Calculated properties

Formula & Space group & System & Functional & Remark & Surface formation energy [J m-2] \\
\hline
(1 1 0)-oriented PbSbO$_{2}$I surface & P2$_{1}$/m & film thickness 11.0 Å & HSEsol & doubtful: it includes the strain energy of another functional's geometry & 0.3 \\